Compound  Space group  Functional  Result
monoclinic CaCuAs2O7  P21/c  r2SCAN+U  mean-field ordering temperature 34 K; Weiss constant θ -33 K; bandwidth of spin-wave excitations 18 meV; spin-wave velocity along the fastest direction 12 km s⁻¹; minimum spin-wave velocity 1.1 km s⁻¹
Pd2VSe4  C2/m  DFT-r2SCAN  cell volume per atom 19.4 Å^3/atom